Calculations on Cd₅Hg₃SSeTe₆ (space group P1) with MACE-MPA-0+D3(BJ) (machine-learned potential) yield an E_form of -0.30 eV/atom.
With DFT (PBE), we obtain for a (001) slab of Ge (germanium) (10.1 Å slab, dangling bonds saturated with H) a slab thickness between the outermost non-H nuclei of 8.525 Å and a smallest separation between two non-hydrogen atoms of 2.472 Å.
With DFT (PBEsol), we obtain for the intermetallic IrPd₃ (010) surface (space group P2₁/m) (7.7 Å thick) a DOS near EF (about ±0.2 eV) of 1.648 states/eV per atom.
Calculations on V(Ni)× in cobalt nickel silicide CoNi₃Si₈ (space group Pm3̄m) (24-atom cell, chemical potentials of the pure elements) with SCAN (remark: doubtful: it includes the strain energy of another functional's geometry) yield a formation energy E_f of 2.99 eV.
Calculations on CdMgZn2Se4 (space group P-42m) with DFT (PBE) yield a ρ of 4.678 g/cm^3, an average nearest-neighbor distance of 2.533 Å, a lattice constant a of 5.891 Å, a lattice constant c of 5.968 Å, an avg. distance from Zn to its 4 NNs of 2.503 Å and an avg. distance from Mg to its 4 NNs of 2.587 Å.
With DFT-LDA, we obtain for Al(Si) in stishovite (silicon dioxide) (space group P4₂/mnm) (sublattice concentration 1/8) (remark: doubtful: it includes the strain energy of another functional's geometry) a substitution energy E_sub of 1.20 eV.
Calculations on the Hg₂AsI (112̄0) surface (space group R3m) (4.5 Å thick) with DFT (PBE) yield an E_vac − E_VBM of 5.41 eV.
With DFT (PBE), we obtain for the (110) surface of TiCrN2 (space group P4/mmm) (8.3 Å film) (remark: doubtful: it includes the strain energy of another functional's geometry) a surface energy per unit area of 1.12 J/m^2.
Calculations on Si(C) (next to 4 Hf and 2 Ti) in hafnium titanium carbide Hf₃TiC₄ (space group Pm3̄m) (sublattice concentration 1/16) with r2SCAN meta-GGA yield a lattice constant a of 4.618 Å, a mean distance between the dopant and its 6 nearest neighbours of 2.448 Å and a change in average atomic volume of 3.004 %.
Calculations on a (111) slab of Ta (tantalum metal) (space group Im3̄m) (12.5 Å thick) with MACE-MPA-0 (machine-learned potential) yield a surface energy per unit area of 2.66 J/m^2. As measured, Ta (bcc, Im-3m) has a mean surface energy of 2.9 J/m² (best value, extrapolated to 0 K).
With r2SCAN meta-GGA, we obtain for Si₄Ge₃C (space group P4̄3m) an E_form of 0.21 eV/atom.
Calculations on a neutral Ge-on-Sn antisite in Li2CdSnGe2 (space group R3m) (24-atom cell, from the pure elements) with SevenNet-l3i5 (machine-learned potential) yield a formation energy E_f of 0.24 eV.